Formula	Symmetry	Case	Functional	Remark	Result
thallium(I) iodate	#160	neutral Tl vacancy defect, 45 atoms per supercell	DFT-PBEsol	-	computed largest gap near EF 2.409 eV; computed E_gap (HOMO-LUMO) 0.000 eV
CuAs3O8	#12	Hg-for-Cu substitution, 1 of 4 replaced	DFT-PBEsol	doubtful	lattice parameter b 5.358 Å; c-axis lattice parameter 7.381 Å; average distance from the dopant site to its 2 nearest neighbors 2.026 Å; change in average atomic volume 1.744 %
perovskite CaNbO3	-	(100) facet, film thickness 11.3 Å	DFT-PBEsol	-	workfunction 2.92 eV
tellurantimony (antimony telluride)	-	Be-for-Sb substitution, 1 of 14 replaced	PBEsol+D3(BJ)	doubtful: it includes the strain energy of another functional's geometry	ΔE_sub 0.75 eV
Ag-Zn-In compound Ag9ZnIn2	#123	neutral In vacancy defect, 24 atoms per supercell	DFT-PBEsol	-	DOS near EF (about ±0.4 eV) 0.287 states/eV per atom
ScInS3	Cmc21	-	DFT (LDA)	-	atomic volume 22.0 Å³/atom
Mg-Pd-Sn compound Mg5Pd6Sn	#10	-	r2SCAN+D3(BJ)+SOC	-	DOS near EF (about ±0.4 eV) 0.365 states/eV per atom
L12 PdCu3	#221	(311) facet, film thickness 6.6 Å	DFT-r2SCAN	-	mean nearest-neighbor separation 2.495 Å; distance between the top and bottom atomic planes of the slab 5.370 Å; minimum nearest-neighbour distance 2.442 Å
La-Y-Sn compound La3Y2Sn3	#193	Cd-for-Sn substitution, 1 of 12 replaced	DFT-HSE06	-	DOS near EF (about ±0.4 eV) 0.743 states/eV per atom
V2O5	Cc	neutral O vacancy (site 5 of 5), 28-atom cell, V-rich	DFT-r2SCAN	-	defect formation enthalpy ΔHf -1.68 eV
Mg-Ru-Pd-Sn compound Mg3RuPd2Sn3	#189	(10-10) facet, film thickness 19.7 Å	DFT-PBEsol	-	surface energy σ 1.16 J/m^2
HZO	#88	neutral O vacancy defect, 24-atom host supercell, chemical potentials taken from the elemental phases	SevenNet-0+D3(BJ) (machine-learned potential)	-	defect formation enthalpy ΔHf 6.46 eV
vanadium tungsten carbide VWC2	#44	-	DFT-r2SCAN	-	atomic volume 9.9 Å³/atom
barium tungsten oxide BaW2O6	#12	K-for-Ba substitution, 1 of 4 replaced	DFT-PBEsol	-	ΔE_sub 2.99 eV
Mg-La-Y compound Mg5LaY2	#139	neutral Y vacancy defect, 40-atom host supercell, chemical potentials taken from the elemental phases	DFT-PBEsol	-	defect formation enthalpy ΔHf 1.39 eV
titanium cobalt germanide Ti4Co7Ge6	#229	-	DFT (LDA)	-	DOS near EF (about ±0.4 eV) 0.762 states/eV per atom
NiTaO4	I41md	neutral H interstitial, 36-atom cell	HISS	doubtful: the run may have ended in a false, metastable or unconverged electronic or spin state	computed E_gap (HOMO-LUMO) 0.000 eV
indium gallium fluoride InGaF6	#148	Si-for-In substitution, 1 of 4 replaced	DFT (LDA)	doubtful	total magnetic moment per cell 0.000 μB; maximum site-projected spin moment 0.000 μB
Cd5ZnO6	C2/m	(010) surface, 14.7 Å film	DFT-HSE06	-	ionization potential 5.19 eV
Ta2Se	P4/nmm	B substituting for Se, 1 in 8	HSE12s	-	DOS near EF (about ±0.4 eV) 0.353 states/eV per atom
Ti-Ni compound Ti5Ni7	#164	(10-10) facet, film thickness 4.1 Å	DFT-r2SCAN	-	DOS near EF (about ±0.2 eV) 1.218 states/eV per atom
Ni-Pd-Au-Zn compound NiPdAuZn	#47	-	SevenNet-l3i5 (machine-learned potential)	-	bulk modulus K 148 GPa
CdZn2Se3	Cc	(010) surface, 6.1 Å film	DFT-HSE06	-	computed minimum vertical band gap 2.632 eV
ilmenite-type zinc metastannate	-	Cd-for-Sn substitution, 25% Cd substitution	WC	-	total magnetic moment per cell 1.999 μB; maximum site-projected spin moment 0.267 μB